| Crystal | Method | W-L bond length in the reactant (L = leaving ligand, bound through S) [angstrom] | Total Wiberg-Mayer bond index to the leaving ligand | Relaxed bond stiffness (inverse compliance) of the bond being cleaved [N/m] | Q_Bader(L), L = leaving ligand, reactant geometry [e] | Vertical electronic dissociation energy (unrelaxed fragments) [kJ mol⁻¹] |
|---|---|---|---|---|---|---|
| the gas-phase reaction WOCl4(SMe2) → WOCl4 + Me2S | PBE0-D3(BJ) | 2.885 | 0.24 | 43 | 0.11 | 95 |